DFT results

Formula, System, Theory, Remark, "Work function change upon coating (vacuum level shift, no band bending) [eV]"
hydroxylated α-Al2O3(0001) (15.3 bridging OH/nm²), "ordered monolayer of the silanetriol C8H20O3Si (O-H* + R-Si(OH)3 → O-Si(OH)2R* + H2O, R = octyl), 3.41 molecules/nm², 2 per cell", r²SCAN+rVV10 on rev-vdW-DF2 geometries, this kind of calculation missed its lab check; such changes were mostly too negative; the silanes aren't cross-linked, 1.61